{"formula": "hexagonal La10Sb3Te3(0001) slab", "sg": "P-62m", "xc": "r2SCAN+rVV10", "surface energy [J/m2]": 0.9}